We ran DFT (PBEsol) on the neutral point defect Pt_{V} in Pt3V2 (space group I4/mmm) (25-atom cell) and found that its electronic density of states near the Fermi level (within about 0.4 eV) is 0.874 states/eV per atom.